Q: What does optB88-vdW//rev-vdW-DF2 give for C adatom on Rh(111) precovered with 4.0 CO per nm² (surface cell area 1.01 nm²) (remark: the same calculation in rev-vdW-DF2 missed its lab check on clean surfaces)?
A: The energy of formation from CH4(g) and H2(g) is 1.63 eV and the adsorption energy difference from the bare surface (positive if weaker) is 0.16 eV.

Q: What does optB88-vdW//rev-vdW-DF2 give for adsorbed cyclo-C(CH3)CH2CH2CH2CH2CH2 on the (110) surface of molybdenum (remark: the same calculation in rev-vdW-DF2 missed its lab check)?
A: The energy of formation from CH4(g) and H2(g) is 4.31 eV.

Q: What does rev-vdW-DF2 give for CH3CHCHC adsorbed on the Al-terminated (110) surface of γ-TiAl (remark: this method missed its lab check)?
A: The energy of formation from CH4(g) and H2(g) is 3.53 eV.

Task: estimate the HISS result for a Si vacancy near the interface of SiO2 on Si0.75Ge0.25(001) strained to Si (0.6 Å into the Si0.75Ge0.25 from interface 2, at a site bonded to 2 O + 2 Si, Fermi level at the VBM of Si0.75Ge0.25, against Si) (remark: one site in one model; includes a wider rearrangement of the stack; not converged with the cell's size; not checked against measurements).
Answer: formation energy of the +1 charge state 2.37 eV, formation energy of the 0 charge state 2.55 eV, formation energy of the -1 charge state 4.47 eV and formation energy of the -2 charge state 5.58 eV